Calculated properties

crystal	case	functional	remark	segregation energy from a substitutional site in bulk Mo (negative if bound) (most stable site) [eV]
Bi at the Σ9 (114)[1-10] symmetric tilt grain boundary in bcc Mo	one solute atom per 0.84 nm²	RPBE	the same calculation in r2SCAN missed its lab check	-1.95